Calculated properties

[ωB97X-D3(BJ)] transition state of the gas-phase protolysis ScCp2Cl + HCOOH → Sc(HCOO)CpCl + CpH, on the singlet potential energy surface: magnitude of the imaginary frequency = 1166 cm-1, total Hirshfeld charge on the first reactant's atoms = 0.08 e
[ωB97X-D3(BJ)] gas-phase protonolysis TS for W(NH2)Cl4 + NH3 → W(NH2)2Cl3 + HCl, doublet pathway: magnitude of the imaginary frequency = 91 cm-1, total Hirshfeld charge on the first reactant's atoms = -0.04 e, net spin population on the first reactant's atoms = 0.99
[B3LYP-D4/C-PCM] Ga2O3 model cluster Ga(OH)F(H2O)-OGa(OH)2(H2O) at the first transition state of its gallium–oxygen bond cleavage by HCl in aqueous medium, 3 further explicit waters, etchant at 1 mol/L, its parts already together, a path on which the metal first binds the new group; at this point: Ga-Cl forms: magnitude of the imaginary frequency = 60 cm-1, angle between the forming bond and the bond to the leaving group = 75 degrees
[ωB97X-D3(BJ)] gas-phase protonolysis TS for Ti(OH)3Cl + H2O → Ti(OH)4 + HCl, on the singlet potential energy surface: magnitude of the imaginary frequency = 563 cm-1, total Hirshfeld charge on the first reactant's atoms = -0.05 e
[ωB97X-D3(BJ)] the transition state of the gas-phase protolysis Hf(N(CH3)2)3Cp + N2H4 → Hf(N(CH3)2)2(NH2NH)Cp + HN(CH3)2, singlet path: magnitude of the imaginary frequency = 951 cm-1, total Hirshfeld charge on the first reactant's atoms = -0.16 e
[ωB97X-D3(BJ)] the transition state of the gas-phase ligand exchange Ti(N(CH3)2)2Cl2 + SiH2Cl2 → Ti(N(CH3)2)Cl3 + SiH2ClN(CH3)2, singlet path, step 2 of 2: magnitude of the imaginary frequency = 101 cm-1, total Hirshfeld charge on the first reactant's atoms = 0.13 e